Calculated properties

MS2 predicts that Ag2CaTe2 in #164 has a volume per atom of 27 Å³ per atom. r2SCAN meta-GGA predicts that InTl3P2As2 in #5 has a volume per atom of 29 Å³ per atom. OFR2 predicts that WTi2 in #63 has a volume per atom of 16 Å³ per atom. GGA-PBEsol gives Au2SrSiSSe3 in #1 a volume per atom of 25 Å³ per atom.